First-principles data

According to r2SCAN+rVV10, a bilayer of GaSe-type Ga2SeTe (Te-Ga-Ga-Se from the bottom) on ZrSe2 with its upper layer shifted 5/6 of the cell's long diagonal from AbC CaaC stacking (A/B/C positions listed from the lowest plane, anions capitalized, commensurate cell from straining to a common lattice, AbC AbbA is at 1/3) (remark: not checked against measurements; rough, as the gap is nearly or fully closed) has an energy relative to AbC AbbA stacking of 51.42 meV per unit cell, an interlayer separation measured between the facing planes of atoms of 3.690 Å and a potential step ΔV (upper minus lower vacuum) of -193.8 mV.

At the optB86b-vdW level, a parallel bilayer of GaSe-type AlSe on HfSe2 in AbC CaaC stacking (stacking sequence read from the bottom up, capital letters denote anions, lattice-matched by strain) (remark: not checked against measurements; sensitive to the choice of valence shells) shows an energy relative to AbC AbbA stacking of 76.10 meV per unit cell and an interlayer separation measured between the facing planes of atoms of 3.735 Å.